Q: What does PBE give for LaTaO₄ (space group Cmcm, orthorhombic)?
A: The E_form is -3.21 eV per atom.